Computed values

Within GGA-PBEsol, tetragonal LaRuSn3 (space group I4mm, no. 107) is found to have a frequency of the lowest Γ-point optical mode (negative values denote imaginary frequencies) of 72.56 1/cm, a phonon resistivity ρ_ph perpendicular to c at room temperature of 34.84 μΩ-cm, a phonon-limited resistivity along the c axis at room temperature of 18.31 μΩ-cm, an electron-phonon coupling parameter of 0.278 and an electronic MFP λ_e (T = 300 K) of 8.670 nm. Within MS2, Sn2Si5C (space group Cmm2) (remark: doubtful: it includes the strain energy of another functional's geometry) is found to have a formation enthalpy of 0.39 eV per atom. monoclinic thallium hafnium bromide (Tl2HfBr6) (space group C2/m, no. 12) was studied in M05-2X, where its calculated energy band gap equals 6.68 eV. orthorhombic HfMo2P4Ta (space group Amm2, no. 38) was studied in AM05, where its calculated energy band gap equals 0.00 eV. Within rVV10, tetragonal ScTiY (space group I4mm, no. 107) (on the lattice of YScZr) is found to have a DOS within ~0.2 eV of E_F of 1.832 states/eV per atom and an average Fermi velocity of 1.920 10⁵ m/s. rhombohedral Ag2Br6GeSn (space group R3, no. 146) was studied in HSE, where its frequency of the lowest Γ-point optical mode (negative values denote imaginary frequencies) equals 18.84 1/cm. Within HSE06+D3(BJ), orthorhombic CCuNO (space group Cmcm, no. 63) is found to have an average volume per atom of 12.9 Å3/atom. wurtzite BeO (space group P63mc) (-2.25% uniaxial strain along [0001]) was studied in HSE, where its calculated direct band gap equals 9.601 eV. Measurements on unstrained BeO (P63mc) find a band gap of 10.59 eV (ground-state structure, not zinc-blende; at Γ).